First-principles data

(010)-oriented Pt4Pd3 surface (space group Immm), 7.8 Å thick film by r2SCAN -> surface energy 1.89 J/m²
(10-10)-oriented La3ZnAl3Si2 surface (space group P-62m), 18.7 Å thick film by mBEEF -> work function 2.50 eV
Ti2OF5 (space group Imm2), N substituting for O (NO), on 1 of 4 sublattice sites by PBEsol -> lattice constant a 5.491 Å, lattice constant b 7.600 Å, lattice constant c 5.490 Å, mean distance from the doped site to its 2 nearest neighbours 1.758 Å, change in volume per atom 0.163 %
Ge2Bi2Te5 (space group P1) by HSE06 -> computed widest gap near the Fermi level 0.565 eV, computed gap between filled and empty levels 0.565 eV